Simulation summary

* SrCaBi3 [C2/c]: HSE06 near-Fermi-level density of states (DOS, window half-width ≈ 0.4 eV) 0.343 states/eV per atom, Γ-point frequency of the computational cell's topmost phonon branch 155.6 1/cm
* Zr₃AlC [Pm3̄m, #221]: HSE06 near-Fermi-level density of states (DOS, window half-width ≈ 0.2 eV) 0.349 states/eV per atom, Hill shear modulus 91.44 GPa, Young's modulus (Voigt–Reuss–Hill average) 227.3 GPa, single-crystal elastic constant C11 306.1 GPa, single-crystal elastic constant C12 68.05 GPa, single-crystal elastic constant C44 76.58 GPa
* Mo₂SnPb₃ [Fmm2, #42]: HSE06 polycrystalline P-wave velocity 4.358 km/s, transverse sound velocity vt of the polycrystalline aggregate 2.614 km/s, Debye temperature ΘD from the average sound velocity 308.2 K
* rubidium tetrabromozincate (Rb₂ZnBr₄) [I4/mmm, #139]: r²SCAN lowest zone-center optical phonon frequency (negative if imaginary) 32.34 1/cm
* Ag₄TiTe₄ [I4̄2m, #121], biaxial ε∥ = -4.5%, (110) plane: r²SCAN strain component in the direction normal to (110) 4.306 %
* Nb₅Cr [Cmmm, #65], under an applied pressure of 20 GPa: PET-OMat-S (machine-learned potential) (remark: without LO-TO splitting) highest-frequency Γ mode without LO–TO splitting 286 1/cm
* BaHSCl [P6₃mc, #186]: r²SCAN lowest zone-center optical phonon frequency (negative if imaginary) 44.73 1/cm, relative permittivity εr (electronic contribution, averaged over directions) 3.104, long-wavelength index of refraction (isotropic average) 1.762, linear birefringence (e-ray index minus o-ray index) -0.071
* InAu₂Bi [Pm, #6]: PBEsol a-axis length 4.018 Å, b lattice parameter 4.115 Å, unit-cell parameter c 5.724 Å, D_calc 13.34 g/cc, ⟨dNN⟩ 2.857 Å, angle β between the conventional lattice vectors a and c 109.3 deg